Simulation summary

compound	symmetry	method	result
MgCuP	No. 186	r2SCAN	electron effective mass m* 0.35 m0
Hf2MnCu	No. 225	r2SCAN	formation energy -0.05 eV atom⁻¹
Mg3Pt	No. 194	r2SCAN	DOS at E_F with SOC 0.42 per eV per atom; spin-orbit-corrected cohesive energy E_coh 3.16 eV atom⁻¹
Rb2TcIBr5	No. 107	r²SCAN+rVV10	magnetic moment 0.00 μB per atom